{"compound": "ordered Ta0.5Nb0.5Ga3", "space_group": "Cmmm", "system": "m/n superlattice, m = 1, n = 1", "method": "PET-OMat-S (machine-learned potential)", "bulk modulus [GPa]": 125}
{"compound": "moly disulfide", "system": "two-dimensional crystal, double layer, 180° relative rotation, S facing a hollow of the other layer", "method": "PET-OMat-S+D3(BJ) (machine-learned potential)", "binding energy of the two layers [J/m²]": 0.451}
{"compound": "ordered SnS0.75SeTe0.25", "space_group": "P3m1", "method": "r2SCAN", "density of states within about 0.4 eV of the Fermi level [states/eV per atom]": 0.110}
{"compound": "SnPbSSe", "space_group": "Pm", "system": "m/n superlattice, m = 2, n = 2", "method": "HSE06@PBE", "calculated band gap [eV]": 0.17}
{"compound": "PbGeSn2S2Se2", "space_group": "P4/mmm", "system": "m/n superlattice, m = 3, n = 3", "method": "LDA", "formation energy [eV per atom]": -0.42}
{"compound": "ordered MoTe0.5S0.5Se", "space_group": "R3m", "system": "m/n superlattice, m = 1, n = 1", "method": "PBE+D3(BJ)", "volume [Å³ per atom]": 20.1}
{"compound": "ordered In0.5Ga0.5Sb", "space_group": "P3m1", "system": "m/n superlattice, m = 2, n = 2", "method": "AM05", "remark": "doubtful: it includes the strain energy of another functional's geometry", "formation energy [eV per atom]": -0.10}
{"compound": "AgCu2Au", "space_group": "P3m1", "method": "PBE+D3(BJ)+SOC", "density of states within about 0.4 eV of the Fermi level [states/eV per atom]": 0.299}
{"compound": "ordered GeS1.5Se0.5", "space_group": "P3m1", "method": "PBE+D3(BJ)", "formation energy [eV per atom]": -0.28}
{"compound": "NbMoSe2S2", "space_group": "P3m1", "system": "m/n superlattice, m = 2, n = 2", "method": "GFN1-xTB (tight binding)", "density of states within about 0.4 eV of the Fermi level [states/eV per atom]": 0.504, "highest zone-centre vibration of the computed cell [cm⁻¹]": 362.0}
{"compound": "TaS2", "system": "sheet, two layers, parallel, S over S", "method": "r2SCAN", "work function [eV]": 6.08}
{"compound": "InGaAl2As3Sb", "space_group": "P21", "system": "2 + 2 superlattice", "method": "PET-MAD-S 1.6 (machine-learned potential)", "bulk modulus [GPa]": 60}